Calculated properties

HSE06 hybrid DFT gives AcCd2BiO6 (space group R3) (-3.6% biaxial strain in the (0001) plane, other dimensions held) a calculated band gap of 2.51 eV.
r2SCAN meta-GGA predicts that Co5Ge (space group P-3m1) (at 10 GPa) has a lattice constant a of 3.935 Å, a lattice constant c of 4.838 Å, a density of 9.403 g/cm³, a mean distance to the nearest neighbour of 2.387 Å, a shortest distance from Ge to its first shell of neighbours of 2.404 Å and a longest distance from Ge to its first shell of neighbours of 2.419 Å.
HSE06 hybrid DFT predicts that Cd5Zn2Se7 (space group #160) (+0.5% biaxial strain in the (0001) plane) has a calculated band gap of 1.59 eV.
MACE-MPA-0+D3(BJ) (machine-learned potential) gives La3Y2AlO9 (space group #156) a volume of 14.1 Å³/atom.
TASK predicts that In5PSb4 (space group #82) (at 3 GPa) has a calculated band gap of 0.93 eV.
AM05 gives La2PdNiPb2 (space group #187) a calculated band gap of 0.00 eV.
DFT (PBEsol) predicts that In3Al2N2As3 (space group #160) (+1.2% biaxial strain in the (0001) plane) has a density of states within about 0.2 eV of the Fermi level of 0.079 states/eV per atom, an energy relative to the unstrained cell of 2.662 meV/atom and a mean in-plane stress, positive in tension of 1.747 GPa.
SevenNet-0 (machine-learned potential) predicts that Na2ScTiS4 (space group #10) has a bulk modulus of 51 GPa.
MACE-MPA-0 (machine-learned potential) gives Pb7STe6 (space group #166) (at 8 GPa) a volume of 29.6 Å³/atom.
PET-MAD-S 1.6 (machine-learned potential) gives PbGe3Si14C2 (space group #6) a volume of 19.5 Å³/atom.
TASK predicts that S (sulfur) (space group #154) (+1.5% biaxial strain in the (11-20) plane) has a hole mass (harmonic mean over directions) of 1.573 m_e.
DD-r²SCANH predicts that I2Br (space group #5) (+1% uniaxial strain along [100]) (remark: doubtful: differences from other cells or methods may come from unequal k-meshes, smearings or other settings) has a calculated smallest direct gap of 2.505 eV.
DFT-LDA gives PdAu2F5 (space group #12) (+2% uniaxial strain along [100]) a calculated band gap of 0.00 eV.
TASK predicts that Sb3Se4 (space group R-3m) has a density of states within about 0.2 eV of the Fermi level of 0.382 states/eV per atom.
r²SCAN+SOC gives InY2Pd3 (space group #123) a volume of 20.1 Å³/atom.
TASK predicts that BiSF (space group #186) has a hole mass (harmonic mean over directions) of 0.753 m_e.
r2SCAN meta-GGA predicts that W2Pd2AgAu (space group #74) (at 8 GPa) has a longest distance from Au to its first shell of neighbours of 2.904 Å and a change in volume of -3.657 %.
rigid-ion Morse (force field) gives Sc2Ge2O7 (scandium pyrogermanate) (space group #12) (at 9 GPa) a shear modulus (Hill average) of 71.91 GPa, a Young's modulus (Hill average) of 193.2 GPa, a Poisson's ratio (Hill average) of 0.344, a longitudinal speed of sound in a polycrystal of 8.301 km/s, a transverse speed of sound in a polycrystal of 4.052 km/s and an elastic Debye temperature of 592.5 K.
PET-OMAD-S (machine-learned potential) predicts that hexagonal barium titanium selenide (-2% uniaxial strain along [0001]) has a volume of 24.5 Å³/atom.
HSE06 hybrid DFT predicts that Zr5TiGa2C2 (space group #38) has a calculated band gap of 0.00 eV.
PET-OMat-S (machine-learned potential) predicts that Ag5Co2S4Br (space group #44) (remark: doubtful: it relaxed to a cell whose proportions differ from the given one's by over 8%) has a lowest optical phonon at the zone centre (negative if imaginary) of -113.0 cm⁻¹.
TASK gives NiCoPd3Al (space group #187) (on the lattice of NiAuPd3Al) a density of states within about 0.2 eV of the Fermi level of 0.689 states/eV per atom, a spin polarisation near the Fermi level of -52.45 % and a largest spin moment on one atom of 2.389 μB.
HSE06+BSE gives cubic perovskite potassium niobate (-0.5% uniaxial strain along [001]) a median energy of the optical transitions of 5.287 eV.
DFT (PBEsol) predicts that CaAg6Sb2 (space group #123) (remark: without LO-TO splitting) has a highest zone-center phonon frequency of 164 cm-1.